First-principles data

Q: What does PBE give for the (1 1 1) surface of cubic Ag2O (11.1 Å film)?
A: The surface energy is 0.48 J/m².

Q: What does PBEsol give for the (1 0 0) surface of Al1 Ca1 La1 O4 (#107) (7.4 Å film)?
A: The surface energy is 1.27 J/m².

Task: estimate the r2SCAN result for the (11-20) surface of Al4 Bi2 P1 Sb1 (#156) (4.3 Å film) (remark: doubtful: it includes the strain energy of another functional's geometry).
Answer: surface energy 0.39 J/m²

Q: What does LDA give for the (0 1 0) surface of Al3 As3 Ga1 Sb1 (#8) (4.1 Å film)?
A: The surface energy is 0.68 J/m².

Task: estimate the PBE result for the (11-20) surface of Al1 Ga1 Sb2 (#156) (8.7 Å film) (remark: doubtful: it includes the strain energy of another functional's geometry).
Answer: surface energy 0.42 J/m²

Task: estimate the PET-OMAD-S (machine-learned potential) result for the (11-20) surface of CuInSTe (R3m) (4.2 Å film).
Answer: surface energy 0.25 J/m²

Q: What does PBE give for the (10-10) surface of Hf2 S1 (#194) (11.7 Å film)?
A: The surface energy is 2.03 J/m².

Task: estimate the PBE result for the (11-20) surface of trigonal BaSi2 (#164) (6.1 Å film).
Answer: surface energy 0.53 J/m²

Task: estimate the r2SCAN result for the (11-20) surface of Ag1 As1 Sr1 (#194) (8.9 Å film) (remark: doubtful: it includes the strain energy of another functional's geometry).
Answer: surface energy 0.91 J/m²

Task: estimate the PBEsol result for the (11-20) surface of Ag2 Cu1 In1 (#156) (7.4 Å film).
Answer: surface energy 0.69 J/m²

Q: What does PET-OMat-S (machine-learned potential) give for the (001) surface of high-temperature clinoenstatite (MgSiO3) (C2/c) (5.0 Å film)?
A: The surface energy is 1.03 J/m².

Task: estimate the r2SCAN result for the (110) surface of NiSi2 (Fm-3m) (3.8 Å film).
Answer: surface energy 1.37 J/m²

Task: estimate the PW91 result for the (0001) surface of hcp Ge (#194) (5.0 Å film) (remark: doubtful: it includes the strain energy of another functional's geometry).
Answer: surface energy 0.30 J/m²
Experimentally, Ge (Fd-3m) has a surface energy of 1.06 J/m² ({111} implied).

Task: estimate the PBE result for the (1 1 0) surface of vacancy-ordered double perovskite Cs2PtBr6 (15.6 Å film).
Answer: surface energy 0.08 J/m²

Q: What does PBEsol give for the (0 0 1) surface of Al1 Li1 Si1 (#129) (19.9 Å film)?
A: The surface energy is 0.42 J/m².

Q: What does PBE give for the (0 1 0) surface of N1 Ti1 Zr1 (#65) (11.5 Å film)?
A: The surface energy is 2.41 J/m².

Q: What does LDA give for the (100) surface of CsPbBr3 (I4/mcm) (12.5 Å film) (remark: doubtful: it includes the strain energy of another functional's geometry)?
A: The surface energy is 0.18 J/m².

Q: What does PBEsol give for the (100) surface of SrCuZnGe2 (I-4m2) (6.3 Å film)?
A: The surface energy is 1.07 J/m².

Q: What does LDA give for the (0 0 1) surface of Pb3 Se2 Te1 (#71) (13.2 Å film) (remark: doubtful: it includes the strain energy of another functional's geometry)?
A: The surface energy is 0.46 J/m².

Task: estimate the PBEsol result for the (1 1 1) surface of Au1 Sn2 (#225) (11.6 Å film).
Answer: surface energy 0.47 J/m²

Task: estimate the MACE-MPA-0+D3(BJ) (machine-learned potential) result for the (0 1 0) surface of La1 O4 Ta1 (#36) (7.5 Å film).
Answer: surface energy 0.96 J/m²

Q: What does r2SCAN+SOC give for the (11-20) surface of TaW2N3 (P-6m2) (4.4 Å film) (remark: doubtful: it includes the strain energy of another functional's geometry)?
A: The surface energy is 2.46 J/m².

Task: estimate the PBE result for the (1 1 0) surface of zincblende CdS (4.1 Å film).
Answer: surface energy 0.28 J/m²

Task: estimate the PBE result for the (010) surface of Ba2Sn (Pnma) (8.5 Å film).
Answer: surface energy 0.47 J/m²